{"compound": "Bi3S4", "space_group": "R-3m", "method": "r²SCAN", "net magnetic moment μ [μB/atom]": 0.00}
{"compound": "BGa2Ir6", "space_group": "I4/m", "method": "r2SCAN+rVV10", "net magnetic moment μ [μB/atom]": 0.00}
{"compound": "MoReSi2", "space_group": "P-6m2", "method": "r²SCAN", "net magnetic moment μ [μB/atom]": 0.00}
{"compound": "NbRu2Y2", "space_group": "Fdd2", "method": "r²SCAN", "net magnetic moment μ [μB/atom]": 0.00}
{"compound": "AsCr6Ge5Hf", "space_group": "Pm", "method": "r²SCAN", "net magnetic moment μ [μB/atom]": 0.00}
{"compound": "Hf3N6NbTi2", "space_group": "Cm", "method": "r²SCAN", "net magnetic moment μ [μB/atom]": 0.00}
{"compound": "BNSb3", "space_group": "P321", "method": "r²SCAN", "net magnetic moment μ [μB/atom]": 0.00}
{"compound": "Al5Mn7Ni4", "space_group": "P-43m", "method": "r²SCAN", "net magnetic moment μ [μB/atom]": 0.17}
{"compound": "Ga2Se5", "space_group": "I4/m", "method": "vdW-DF-cx", "net magnetic moment μ [μB/atom]": 0.00}
{"compound": "sodium peroxide", "space_group": "P63/mmc", "method": "rev-vdW-DF2", "net magnetic moment μ [μB/atom]": 0.00}
{"compound": "ditantalum nitride", "space_group": "P63/mmc", "method": "r²SCAN", "net magnetic moment μ [μB/atom]": 0.00}
{"compound": "Cu2BeSnSe4", "space_group": "I-4", "method": "r²SCAN", "net magnetic moment μ [μB/atom]": 0.00}
{"compound": "Cs2PtTe2", "space_group": "Immm", "method": "r2SCAN+rVV10", "net magnetic moment μ [μB/atom]": 0.00}
{"compound": "ordered AgIn0.5Ga0.5O2", "space_group": "P-3m1", "method": "r²SCAN", "net magnetic moment μ [μB/atom]": 0.00}
{"compound": "Ag2GaAlSe4", "space_group": "I-4", "method": "r²SCAN", "net magnetic moment μ [μB/atom]": 0.00}
{"compound": "F8H2Li2Mg3Rb2", "space_group": "I4/mmm", "method": "r2SCAN+rVV10", "net magnetic moment μ [μB/atom]": 0.00}
{"compound": "AgAlP2Se6", "space_group": "P-31c", "method": "HSE06", "net magnetic moment μ [μB/atom]": 0.00}
{"compound": "Li2MgSe2", "space_group": "P3m1", "method": "r2SCAN+rVV10", "net magnetic moment μ [μB/atom]": 0.00}
{"compound": "ordered Ga0.5Al0.5Cl2", "space_group": "Pnna", "method": "r²SCAN", "net magnetic moment μ [μB/atom]": 0.00}
{"compound": "AuIrPt6Tm6", "space_group": "R-3", "method": "r²SCAN", "remark": "4f moments left out", "net magnetic moment μ [μB/atom]": 0.00}
{"compound": "N3SiTi4", "space_group": "R-3m", "method": "r²SCAN", "net magnetic moment μ [μB/atom]": 0.00}
{"compound": "BiInNb6", "space_group": "Pm-3", "method": "r²SCAN", "remark": "the magnetic order is undecided", "net magnetic moment μ [μB/atom]": 0.08}
{"compound": "Ir4Pd4Ge", "space_group": "I4/mmm", "method": "r²SCAN", "net magnetic moment μ [μB/atom]": 0.00}
{"compound": "MgPdSn", "space_group": "F-43m", "method": "GGA-PBEsol", "net magnetic moment μ [μB/atom]": 0.00}